| formula | functional | remark | result |
|---|---|---|---|
| isolated Co adatom on Cu(100) whose top layer contains Au at a fraction of 1/4 | transition-state theory on r2SCAN+rVV10 | not checked against measurements; the added element's arrangement is assumed | rate per path of hopping in the easiest direction (25 °C) 36 s⁻¹; rate per path of hopping in the easiest direction (100 °C) 5900 s⁻¹; rate per path of hopping in the easiest direction (250 °C) 2e+06 s⁻¹; rate per path of hopping in the easiest direction (400 °C) 4.9e+07 s⁻¹ |
| single Ga adatom on a WS<sub>2</sub> monolayer | transition-state theory on PBEsol with r2SCAN+rVV10's prefactor | the same calculation in r2SCAN+rVV10 missed its lab check on barriers | rate per path of hopping in the easiest direction (25 °C) 5.8e+09 s⁻¹; rate per path of hopping in the easiest direction (100 °C) 1.8e+10 s⁻¹; rate per path of hopping in the easiest direction (250 °C) 6.6e+10 s⁻¹ |
| a single Na adatom on monolayer 1T-PtSe2 | transition-state theory on HSE06//r2SCAN+rVV10 with r2SCAN+rVV10's prefactor | the same calculation in r2SCAN+rVV10 missed its lab check on barriers; the program warned about an electronic state; may depend on the cell and k-mesh | rate per path of hopping in the easiest direction (25 °C) 5.6e+10 s⁻¹; rate per path of hopping in the easiest direction (100 °C) 1.2e+11 s⁻¹ |
| single adsorbed nickel atom on (111)-oriented silver strained 3% in biaxial tension | transition-state theory on r2SCAN+rVV10 | not checked against measurements; only a scale, as the barrier is under 3 kT | rate per path of hopping in the easiest direction (25 °C) 1.5e+11 s⁻¹; rate per path of hopping in the easiest direction (100 °C) 2.5e+11 s⁻¹; rate per path of hopping in the easiest direction (250 °C) 4.6e+11 s⁻¹; rate per path of hopping in the easiest direction (400 °C) 6.5e+11 s⁻¹ |
| isolated sodium atom adsorbed on pristine monoclinic ZrO<sub>2</sub>(-111) | transition-state theory on HSE06//r2SCAN+rVV10 with r2SCAN+rVV10's prefactor | the same calculation in r2SCAN+rVV10 missed its lab check on barriers | rate per path of hopping in the easiest direction (25 °C) 570000 s⁻¹; rate per path of hopping in the easiest direction (100 °C) 1.4e+07 s⁻¹; rate per path of hopping in the easiest direction (250 °C) 5.3e+08 s⁻¹; rate per path of hopping in the easiest direction (400 °C) 4e+09 s⁻¹ |
| Ti adatom on Hf(0001) | transition-state theory on r2SCAN+rVV10 with PBEsol's prefactor | this method missed its lab check on barriers; the slab's magnetism may be an artefact | rate per path of hopping in the easiest direction (25 °C) 1.4e+10 s⁻¹; rate per path of hopping in the easiest direction (100 °C) 3.8e+10 s⁻¹ |
| Fe_1 on clean GaN(10-10) | transition-state theory on HSE06//r2SCAN+rVV10 with r2SCAN+rVV10's prefactor | the same calculation in r2SCAN+rVV10 missed its lab check on barriers; the adatom is metastable, as it's lower once it enters or rearranges the surface | rate per path of hopping in the easiest direction (25 °C) 1400 s⁻¹; rate per path of hopping in the easiest direction (100 °C) 100000 s⁻¹; rate per path of hopping in the easiest direction (250 °C) 1.4e+07 s⁻¹; rate per path of hopping in the easiest direction (400 °C) 2.1e+08 s⁻¹ |
| a single Al adatom on monolayer MoTe2 | transition-state theory on rev-vdW-DF2 with r2SCAN+rVV10's prefactor | the same calculation in r2SCAN+rVV10 missed its lab check on barriers; the program warned about an electronic state | rate per path of hopping in the easiest direction (25 °C) 7.1e+09 s⁻¹; rate per path of hopping in the easiest direction (100 °C) 2.7e+10 s⁻¹; rate per path of hopping in the easiest direction (250 °C) 1.2e+11 s⁻¹ |
| Ge/1T-PtS<sub>2</sub> monolayer (single adatom) | transition-state theory on r2SCAN+rVV10 | this method missed its lab check on barriers; the program warned about an electronic state; only a scale, as the barrier is under 3 kT | rate per path of hopping in the easiest direction (250 °C) 1.7e+11 s⁻¹; rate per path of hopping in the easiest direction (400 °C) 3e+11 s⁻¹ |
| single gold adatom on tungsten (110) subjected to 3% in-plane biaxial compression | transition-state theory on RPBE with r2SCAN+rVV10's prefactor | not checked against measurements | rate per path of hopping in the easiest direction (25 °C) 2.9e+08 s⁻¹; rate per path of hopping in the easiest direction (100 °C) 1.3e+09 s⁻¹; rate per path of hopping in the easiest direction (250 °C) 7.2e+09 s⁻¹; rate per path of hopping in the easiest direction (400 °C) 1.8e+10 s⁻¹ |
| Al/1T-HfSe<sub>2</sub> monolayer (single adatom) | transition-state theory on r2SCAN+rVV10 | this method missed its lab check on barriers; may depend on the cell and k-mesh | rate per path of hopping in the easiest direction (25 °C) 3.7e+09 s⁻¹; rate per path of hopping in the easiest direction (100 °C) 1.4e+10 s⁻¹; rate per path of hopping in the easiest direction (250 °C) 6.7e+10 s⁻¹ |
| a single F adatom on Ir(100) | transition-state theory on RPBE with r2SCAN+rVV10's prefactor | the same calculation in r2SCAN+rVV10 missed its lab check on barriers; only a scale, as the barrier is under 3 kT | rate per path of hopping in the easiest direction (250 °C) 4.6e+11 s⁻¹; rate per path of hopping in the easiest direction (400 °C) 9e+11 s⁻¹ |
| Ag_1 on clean GaAs(110) | transition-state theory on HSE06//r2SCAN+rVV10 with r2SCAN+rVV10's prefactor | the same calculation in r2SCAN+rVV10 missed its lab check on barriers; the prefactor is assumed, and may be tenfold off | rate per path of hopping in the easiest direction (25 °C) 1.2e+07 s⁻¹; rate per path of hopping in the easiest direction (100 °C) 1.2e+08 s⁻¹; rate per path of hopping in the easiest direction (250 °C) 1.7e+09 s⁻¹; rate per path of hopping in the easiest direction (400 °C) 7.6e+09 s⁻¹ |
| Pb_1/α-Al<sub>2</sub>O<sub>3</sub>(0001) (adatom on the bare support) | transition-state theory on rev-vdW-DF2 with r2SCAN+rVV10's prefactor | the same calculation in r2SCAN+rVV10 missed its lab check on barriers | rate per path of hopping in the easiest direction (25 °C) 2.5e+07 s⁻¹; rate per path of hopping in the easiest direction (100 °C) 2.1e+08 s⁻¹; rate per path of hopping in the easiest direction (250 °C) 2.3e+09 s⁻¹; rate per path of hopping in the easiest direction (400 °C) 8.9e+09 s⁻¹ |
| Bi/1T-ZrS<sub>2</sub> monolayer (single adatom) | transition-state theory on rev-vdW-DF2 | the same calculation in r2SCAN+rVV10 missed its lab check on barriers; assumes that the spin changes freely along the path; the prefactor is assumed, and may be tenfold off | rate per path of hopping in the easiest direction (25 °C) 4.8e+08 s⁻¹; rate per path of hopping in the easiest direction (100 °C) 4.1e+09 s⁻¹; rate per path of hopping in the easiest direction (250 °C) 5e+10 s⁻¹; rate per path of hopping in the easiest direction (400 °C) 2.1e+11 s⁻¹ |
| single W adatom on monolayer h-BN under 3% of biaxial tension | transition-state theory on HSE06//r2SCAN+rVV10 | the same calculation in r2SCAN+rVV10 missed its lab check on barriers; functionals disagree on its spin; the prefactor is assumed, and may be tenfold off; only a scale, as the barrier is under 3 kT | rate per path of hopping in the easiest direction (25 °C) 3.3e+12 s⁻¹; rate per path of hopping in the easiest direction (100 °C) 4.7e+12 s⁻¹; rate per path of hopping in the easiest direction (250 °C) 7.6e+12 s⁻¹; rate per path of hopping in the easiest direction (400 °C) 1.1e+13 s⁻¹ |
| In adatom on Rh(110) | transition-state theory on r2SCAN+rVV10 with PBEsol's prefactor | this method missed its lab check on barriers; the slab's magnetism may be an artefact | rate per path of hopping in the easiest direction (25 °C) 1.2e+07 s⁻¹; rate per path of hopping in the easiest direction (100 °C) 1.3e+08 s⁻¹; rate per path of hopping in the easiest direction (250 °C) 2e+09 s⁻¹; rate per path of hopping in the easiest direction (400 °C) 9e+09 s⁻¹ |
| single Mn adatom on single-layer MoS<sub>2</sub> with its in-plane lattice constant expanded by 1.5% in both directions | transition-state theory on r2SCAN+rVV10 | this method missed its lab check on barriers; may depend on the cell and k-mesh; assumes that the spin changes freely along the path; functionals disagree on its spin | rate per path of hopping in the easiest direction (25 °C) 7.5e+07 s⁻¹; rate per path of hopping in the easiest direction (100 °C) 6.3e+08 s⁻¹; rate per path of hopping in the easiest direction (250 °C) 7.1e+09 s⁻¹; rate per path of hopping in the easiest direction (400 °C) 2.7e+10 s⁻¹ |
| Pd adatom on Al(100) | transition-state theory on r2SCAN+rVV10 | this method missed its lab check on barriers; the adatom is partly embedded, or the surface buckles under it | rate per path of hopping in the easiest direction (25 °C) 1.4e-10 s⁻¹; rate per path of hopping in the easiest direction (100 °C) 4.8e-06 s⁻¹; rate per path of hopping in the easiest direction (250 °C) 0.71 s⁻¹; rate per path of hopping in the easiest direction (400 °C) 530 s⁻¹ |
| single adsorbed nickel atom on (0001)-oriented titanium strained 3% in biaxial tension | transition-state theory on PBEsol | not checked against measurements; the adatom is metastable, as it's lower once it enters or rearranges the surface | rate per path of hopping in the easiest direction (25 °C) 1.4e+09 s⁻¹; rate per path of hopping in the easiest direction (100 °C) 6.7e+09 s⁻¹; rate per path of hopping in the easiest direction (250 °C) 4e+10 s⁻¹; rate per path of hopping in the easiest direction (400 °C) 1.1e+11 s⁻¹ |
| Zr adatom on Mo(211) | transition-state theory on r2SCAN+rVV10 | this method missed its lab check on barriers; the slab's magnetism may be an artefact | rate per path of hopping in the easiest direction (25 °C) 320000 s⁻¹; rate per path of hopping in the easiest direction (100 °C) 7.8e+06 s⁻¹; rate per path of hopping in the easiest direction (250 °C) 2.9e+08 s⁻¹; rate per path of hopping in the easiest direction (400 °C) 2.2e+09 s⁻¹ |
| a single Fe adatom on Ta(110) | transition-state theory on RPBE with r2SCAN+rVV10's prefactor | the same calculation in r2SCAN+rVV10 missed its lab check on barriers; functionals disagree on its spin | rate per path of hopping in the easiest direction (25 °C) 36000 s⁻¹; rate per path of hopping in the easiest direction (100 °C) 1.3e+06 s⁻¹; rate per path of hopping in the easiest direction (250 °C) 8.2e+07 s⁻¹; rate per path of hopping in the easiest direction (400 °C) 8.1e+08 s⁻¹ |
| a single Co adatom on Au(111) under 1.5% of biaxial tension | transition-state theory on PBEsol with r2SCAN+rVV10's prefactor | not checked against measurements; only a scale, as the barrier is under 3 kT | rate per path of hopping in the easiest direction (250 °C) 2.6e+11 s⁻¹; rate per path of hopping in the easiest direction (400 °C) 4.5e+11 s⁻¹ |
| a single Ru adatom on Pt(111) under 1.5% of biaxial tension | transition-state theory on PBEsol | not checked against measurements | rate per path of hopping in the easiest direction (25 °C) 1.9e+06 s⁻¹; rate per path of hopping in the easiest direction (100 °C) 3.6e+07 s⁻¹; rate per path of hopping in the easiest direction (250 °C) 1e+09 s⁻¹; rate per path of hopping in the easiest direction (400 °C) 6.4e+09 s⁻¹ |